Computed values

HSE06 gives Br2InNa (space group R-3m) a computed E_g of 2.87 eV.